Computed values

Ag [Fm-3m, no. 225], migration of a lattice Ag atom into a neighboring V_Ag site, jump distance 2.9 Å, fractional displacement (0, 0.5, 0.5) / PBEsol + a wind-force scattering model (remark: the same calculation in r2SCAN missed its lab check) / electron-wind coefficient K = Z*_wind ρ for current along the jump (negative for a push along the electron flow) -54 micro-ohm cm
Ru [P63/mmc, no. 194], migration of a substitutional Sn impurity atom into a neighboring V_Ru, jump distance 2.64 Å, fractional displacement (0.33, 0.67, 0.5) / PBEsol + a wind-force scattering model (remark: the same calculation in r2SCAN missed its lab check; its sign is often wrong in transition metals) / electron-wind coefficient K = Z*_wind ρ for current along the jump (negative for a push along the electron flow) 92 micro-ohm cm
W [Im-3m, no. 229], migration of a substitutional Re impurity atom into a neighboring V_W, jump distance 2.74 Å, fractional displacement (0.5, 0.5, 0.5) / r2SCAN + a wind-force scattering model (remark: this method missed its lab check; the calculated sign isn't robust; its sign is often wrong in transition metals) / electron-wind coefficient K = Z*_wind ρ for current along the jump (negative for a push along the electron flow) -39 micro-ohm cm
Ir [Fm-3m, no. 225], migration of a substitutional Fe impurity atom into a neighboring V_Ir, jump distance 2.72 Å, fractional displacement (0, 0.5, 0.5) / RPBE + a wind-force scattering model (remark: the same calculation in r2SCAN missed its lab check; its sign is often wrong in transition metals) / electron-wind coefficient K = Z*_wind ρ for current along the jump (negative for a push along the electron flow) 72 micro-ohm cm
Ti5Si3 [P63/mcm, no. 193], migration of a lattice Ti atom into a neighboring V_Ti site, Ti(6g) → equivalent site, jump length 3.22 Å, fractional displacement (-0.25, 0.25, 0) / r2SCAN + a wind-force scattering model (remark: this method missed its lab check; may be far off, as the crystal has few carriers; rough, as the atom's moment jumps along the path; not relaxed in its magnetic state; its sign is often wrong in transition metals) / electron-wind coefficient K = Z*_wind ρ for current along the jump (negative for a push along the electron flow) 628 micro-ohm cm
Al [Fm-3m, no. 225], migration of a substitutional Zr impurity atom into a neighboring V_Al, jump distance 2.83 Å, fractional displacement (0, 0.5, 0.5) / RPBE + a wind-force scattering model (remark: the same calculation in r2SCAN missed its lab check) / electron-wind coefficient K = Z*_wind ρ for current along the jump (negative for a push along the electron flow) -708 micro-ohm cm
PdSi [Pnma, no. 62], migration of a lattice Si atom into a neighboring V_Si site, jump distance 3.61 Å, fractional displacement (0.15, -0.5, -0.5) / LAK + a wind-force scattering model (remark: the same calculation in r2SCAN missed its lab check; its sign is often wrong in transition metals) / electron-wind coefficient K = Z*_wind ρ for current along the jump (negative for a push along the electron flow) -155 micro-ohm cm
LuSi [Cmcm], jump of one host Lu atom into a neighboring Lu vacancy, 3.58 Å jump with fractional vector -0.5, 0.22, -0.5 / PBEsol + a wind-force scattering model (remark: the same calculation in r2SCAN missed its lab check; its sign is often wrong in transition metals) / electron-wind coefficient K = Z*_wind ρ for current along the jump (negative for a push along the electron flow) -177 micro-ohm cm
Cu [Fm-3m], jump of one solute Zr atom into a neighboring Cu vacancy, 2.53 Å jump with fractional vector 0, 0.5, 0.5 / r2SCAN + a wind-force scattering model (remark: this method missed its lab check; may depend on the cell's size) / electron-wind coefficient K = Z*_wind ρ for current along the jump (negative for a push along the electron flow) -235 micro-ohm cm
TiSi [Pnma, no. 62], migration of a lattice Ti atom into a neighboring V_Ti site, jump distance 3.19 Å, fractional displacement (-0.35, 0.5, 0.26) / LAK + a wind-force scattering model (remark: the same calculation in r2SCAN missed its lab check; may be far off, as the crystal has few carriers; its sign is often wrong in transition metals) / electron-wind coefficient K = Z*_wind ρ for current along the jump (negative for a push along the electron flow) -131 micro-ohm cm
Mo [Im-3m], jump of one solute Ga atom into a neighboring Mo vacancy, 2.73 Å jump with fractional vector 0.5, 0.5, 0.5 / RPBE + a wind-force scattering model (remark: the same calculation in r2SCAN missed its lab check; its sign is often wrong in transition metals) / electron-wind coefficient K = Z*_wind ρ for current along the jump (negative for a push along the electron flow) 40 micro-ohm cm
LaSi2 [I41/amd], jump of one host La atom into a neighboring La vacancy, 4.07 Å jump with fractional vector 0, -0.5, 0.25 / LAK + a wind-force scattering model (remark: the same calculation in r2SCAN missed its lab check; its sign is often wrong in transition metals) / electron-wind coefficient K = Z*_wind ρ for current along the jump (negative for a push along the electron flow) -115 micro-ohm cm
Al3Ni [Pnma, no. 62], migration of a lattice Al atom into a neighboring V_Al site, equivalent initial and final sites (Al, 8d), hop length 2.73 Å, fractional Δx = 0.16, Δy = 0.11, Δz = 0.5 / PBEsol + a wind-force scattering model (remark: the same calculation in r2SCAN missed its lab check; the calculated sign isn't robust; its sign is often wrong in transition metals) / electron-wind coefficient K = Z*_wind ρ for current along the jump (negative for a push along the electron flow) -16 micro-ohm cm
Nb [Im-3m, no. 229], migration of a substitutional Cu impurity atom into a neighboring V_Nb, jump distance 2.86 Å, fractional displacement (0.5, 0.5, 0.5) / LAK + a wind-force scattering model (remark: the same calculation in r2SCAN missed its lab check; its sign is often wrong in transition metals) / electron-wind coefficient K = Z*_wind ρ for current along the jump (negative for a push along the electron flow) 54 micro-ohm cm
Ni2Si [Pnma, no. 62], migration of a lattice Ni atom into a neighboring V_Ni site, 2.54 Å hop, Δr = (-0.29, -0.5, 0.15) in fractional coordinates, Ni 4c site (NN Si, 2.32 Å) → Ni 4c site (NN Si, 2.29 Å) / LAK + a wind-force scattering model (remark: the same calculation in r2SCAN missed its lab check; its sign is often wrong in transition metals) / electron-wind coefficient K = Z*_wind ρ for current along the jump (negative for a push along the electron flow) -140 micro-ohm cm
Au [Fm-3m, no. 225], migration of a substitutional Sb impurity atom into a neighboring V_Au, jump distance 2.92 Å, fractional displacement (0, 0.5, 0.5) / LAK + a wind-force scattering model (remark: the same calculation in r2SCAN missed its lab check) / electron-wind coefficient K = Z*_wind ρ for current along the jump (negative for a push along the electron flow) -602 micro-ohm cm